crystal & system & method & remark & result \\
\hline
amorphous SiO$_{2}$ with 1.4 free OH per nm² & ligand transfer O* + NbF5 → O-NbF4* + F*, which hands F to a top Si atom (originally bonded to 4 O), cell area 1.45 nm² & r2SCAN+rVV10 & not checked against measurements; one patch of a glass that a learned potential made; the site is in a strained three-membered ring; the surface is metastable, as it has a lower form & E$_{ads}$ before reaction (negative = bound) -1.23 eV; reaction energy with the separated reactants as the zero of energy -1.62 eV; E$_{rxn}$ at the lowest-energy site found, separated reactants → product -2.42 eV \\
clean Ge(001)-2×1 & reaction SiH4(g) → SiH3* + H* (dissociative adsorption; SiH3 goes to the Ge atom and H to the Ga atom) at the two atoms of one dimer (bare Ge and bare Ga), 2.56 nm² cell & RPBE//r2SCAN+rVV10 & not checked against measurements & E$_{ads}$ before reaction (negative = bound) 0.12 eV; reaction energy with the separated reactants as the zero of energy, to the product -0.36 eV \\
fivefold-coordinated site on the α-AlF$_{3}$ (01$\bar{1}$2) surface & ligand transfer F* + SnCl4 → Cl* + SnFCl3, which hands Cl to a top Al atom (originally bonded to 5 F), cell area 1.92 nm² & rev-vdW-DF2//r2SCAN+rVV10 & not checked against measurements & E$_{ads}$ before reaction (negative = bound) -1.10 eV \\
chlorine-terminated Si(001)-2×1 surface, in-plane strain +3.0% (positive = tensile) & reaction SiH4(g) + Cl* → H* + SiH3Cl(g) (exchange with a surface group; the two bonds swap partners) at a surface Si atom, surface supercell of 2.51 nm² & rev-vdW-DF2//r2SCAN+rVV10 & not checked against measurements & E$_{ads}$ before reaction (negative = bound) -0.12 eV; E$_{rxn}$ (separated products vs. separated reactants) 0.04 eV; energy change from separated reactants to products still adsorbed on the surface -0.05 eV; ΔE$_{des}$ of the gaseous product 0.08 eV \\
fluorinated β-Ga2O3(010), with 11.6 F per nm² & ligand transfer F* + Si(CH3)4 → CH3* + SiF(CH3)3, which hands CH3 to a top Ga atom (originally bonded to 3 F and 2 O), 1.37 nm² cell & ωB97M-V//r2SCAN+rVV10 & not checked against measurements; the surface is metastable, as it has a lower form & E$_{ads}$ before reaction (negative = bound) -0.70 eV; reaction energy with products still adsorbed, relative to the separated reactants -1.51 eV; energy of reaction from isolated reactants to desorbed products, with the surface in its most stable structure found -0.64 eV \\
NH$_{2}$- and H-covered AlN(10$\bar{1}$0), each outermost Al bearing one NH$_{2}$ and each outermost N one H & reaction N-H* + AlMe2Cl → N-AlMeCl* + CH4 (first ligand exchange), surface supercell of 0.93 nm² & ωB97M-V//r2SCAN+rVV10 & not checked against measurements & E$_{ads}$ before reaction (negative = bound) -1.81 eV; E$_{rxn}$ (separated products vs. separated reactants) -2.62 eV; ΔE$_{rxn}$ from the separated reactants to the separated products, at the most favourable site found -2.87 eV; energy change from separated reactants to products still adsorbed on the surface -2.74 eV; ΔE$_{des}$ of the gaseous product 0.12 eV \\
GaAs(110), with one OH on each top Ga and one H on each top As & etch step *AsH + HF(g) → F (on 1 Ga) + *AsH-H (HF splitting its H-F bond), cell area 1.35 nm² & r2SCAN+rVV10 & not checked against measurements; the surface is metastable, as it has a lower form & E$_{ads}$ before reaction (negative = bound) -0.89 eV; reaction energy with the separated reactants as the zero of energy -0.07 eV \\
fluorinated monoclinic HfO2(-111), with 18.3 F per nm² & ligand transfer F* + Ga(CH3)3 → CH3* + GaF(CH3)2, which hands CH3 to a top Hf atom (originally bonded to 5 F and 3 O), 1.31 nm² cell & RPBE//r2SCAN+rVV10 & not checked against measurements; the starting site has a lower form; the surface is metastable, as it has a lower form & E$_{ads}$ before reaction (negative = bound) 0.25 eV; reaction energy at infinite separation of both reactants and products 1.09 eV; reaction energy with products still adsorbed, relative to the separated reactants 1.03 eV; energy change on desorption of the gaseous product 0.06 eV \\
amorphous Si$_{3}$N$_{4}$ substrate covered with NH$_{2}$ at 4.3 per nm² and NH at 4.3 per nm² & etch step (*N)2(*NH)Si(NH2) + H2O(g) → (*N)2(*NH)Si(OH) + NH3(g) (H2O replacing NH2), scission of the 1.71 Å bond at the Si with starting Si-N bonds of 1.71, 1.71, 1.81 and 1.85 Å, in-plane cell area 1.16 nm² & HSE06-D3(BJ)//r2SCAN+rVV10 & not checked against measurements; one patch of a glass that a learned potential made; one site of one small amorphous model; the surface is metastable, as it has a lower form & adsorption energy E$_{ads}$ before reaction (negative = exothermic) -0.42 eV; overall reaction energy at the best site identified (reactants and products both separated) -0.58 eV \\
hydrogen-passivated germanium (111) surface & reaction SiH4(g) + H* → SiH3* + H2(g) (exchange with a surface group; the molecule's Si atom gives one of its own H atoms to the leaving group, and takes the surface's) at a surface Ge atom, surface supercell of 1.25 nm² & r2SCAN+rVV10 & not checked against measurements & E$_{ads}$ before reaction (negative = bound) -0.13 eV; E$_{rxn}$ (separated products vs. separated reactants) -0.30 eV; energy change from separated reactants to products still adsorbed on the surface -0.32 eV; ΔE$_{des}$ of the gaseous product 0.02 eV \\
bare (0001) surface of α-Al$_{2}$O$_{3}$ & reaction H2S → SH* + H* (dissociative adsorption), surface supercell of 1.37 nm² & HSE06-D3(BJ)//r2SCAN+rVV10 & not checked against measurements & E$_{ads}$ before reaction (negative = bound) -1.07 eV; reaction energy with the separated reactants as the zero of energy, to the product -1.58 eV; energy of reaction from isolated reactants to product, at the best site identified -1.69 eV \\
hydroxylated rutile SnO2(110), with 4.7 terminal OH and 4.7 bridging OH per nm² & reaction O-H* + SiMe3(NMe2) → O-SiMe3* + HNMe2 (first ligand exchange), 1.29 nm² cell & rev-vdW-DF2//r2SCAN+rVV10 & not checked against measurements; sensitive to the slab's thickness & E$_{ads}$ before reaction (negative = bound) -0.72 eV; E$_{rxn}$ (separated products vs. separated reactants) -0.69 eV; energy change from separated reactants to products still adsorbed on the surface -0.87 eV; ΔE$_{des}$ of the gaseous product 0.18 eV \\
fluorinated (111) facet of bixbyite In$_{2}$O$_{3}$ carrying 3.4 F per square nanometre & ligand transfer F* + SiHCl(CH3)2 → Cl* + SiHF(CH3)2, which hands Cl to a top In atom (originally bonded to 3 O and 3 F), cell area 1.78 nm² & r2SCAN+rVV10 & not checked against measurements & E$_{ads}$ before reaction (negative = bound) -0.51 eV; reaction energy at infinite separation of both reactants and products -0.78 eV; reaction energy with products still adsorbed, relative to the separated reactants -1.44 eV; energy change on desorption of the gaseous product 0.66 eV \\
(010) YF$_{3}$ & ligand transfer F* + SiCl4 → Cl* + SiFCl3, which hands Cl to a top Y atom (originally bonded to 8 F), cell area 1.66 nm² & RPBE//r2SCAN+rVV10 & not checked against measurements & E$_{ads}$ before reaction (negative = bound) 0.39 eV; reaction energy at infinite separation of both reactants and products -0.16 eV; reaction energy with products still adsorbed, relative to the separated reactants 0.33 eV; energy change on desorption of the gaseous product -0.48 eV \\
unmodified (10$\bar{1}$0) surface of B4-type (wurtzite) ZnO & ligand transfer O* + SF4 → O-SF3* + F*, which hands F to a top Zn atom (originally bonded to 3 O), cell area 1.34 nm² & HSE06-D3(BJ)//r2SCAN+rVV10 & not checked against measurements & E$_{ads}$ before reaction (negative = bound) -1.27 eV; reaction energy with the separated reactants as the zero of energy -1.31 eV \\
otherwise H-covered 4H-SiC(0001) with bilayer steps & reaction NH3(g) → NH2* + H* (dissociative adsorption; NH2 goes to the Si atom and H to the C atom) at an atom of a step's edge and a top atom bonded to it (bare C and bare Si), 2.62 nm² cell & ωB97M-V//r2SCAN+rVV10 & not checked against measurements & E$_{ads}$ before reaction (negative = bound) -1.90 eV; reaction energy with the separated reactants as the zero of energy, to the product -3.64 eV \\
otherwise H-terminated diamond (111) surface & reaction H(g) + CH3* → CH2* + H2(g) (abstraction by a radical) at a surface C atom, with an H-terminated C neighbour, 0.88 nm² supercell & rev-vdW-DF2//r2SCAN+rVV10 & not checked against measurements & E$_{ads}$ before reaction (negative = bound) -0.13 eV; E$_{rxn}$ (separated products vs. separated reactants) -0.34 eV; energy change from separated reactants to products still adsorbed on the surface -0.39 eV; ΔE$_{des}$ of the gaseous product 0.05 eV \\
bare hexagonal La2O3(0001) & etch step HBr(g) → Br (on 2 La) + H (on 1 O) (HBr splitting its H-Br bond, starting over La and O), 1.20 nm² cell & HSE06-D3(BJ)//r2SCAN+rVV10 & not checked against measurements & E$_{ads}$ before reaction (negative = bound) -0.39 eV; reaction energy with the separated reactants as the zero of energy -2.33 eV \\
otherwise H-covered Si(001)-2×1 & reaction B2H6(g) → BH3* + BH3(g) (dissociative adsorption; one BH3 stays on the Si atom) at the two atoms of one dimer (bare Si and bare P), 2.36 nm² cell & HSE06-D3(BJ)//r2SCAN+rVV10 & not checked against measurements & E$_{ads}$ before reaction (negative = bound) -0.30 eV; E$_{rxn}$ (separated products vs. separated reactants) 1.19 eV; ΔE$_{rxn}$ from the separated reactants to the separated products, at the most favourable site found 0.74 eV \\
(100)-oriented Si$_{0.5}$Ge$_{0.5}$ with a 2×1 surface whose dimer atoms each carry one H & etch step (*Ge)2(*GeH)SiF + HF(g) → (*Ge)(*GeH)SiF2 + *GeH (HF breaking the Si-Ge back bond), Si center, neighbors before reaction F (1.61 Å), Ge (2.38 Å), Ge (2.39 Å) and Ge (2.45 Å), scission of the 2.39 Å bond, 1.22 nm² cell & r2SCAN+rVV10 & not checked against measurements; one random arrangement of the alloy & adsorption energy E$_{ads}$ before reaction (negative = exothermic) -0.38 eV; product energy minus the sum of the isolated reactant energies -0.84 eV \\
bare InAs film surface, (110) orientation & reaction MoO2Cl2 → MoO2Cl* + Cl* (dissociative adsorption), surface supercell of 1.57 nm² & r2SCAN+rVV10 & not checked against measurements & E$_{ads}$ before reaction (negative = bound) -1.40 eV; reaction energy with the separated reactants as the zero of energy, to the product -1.74 eV \\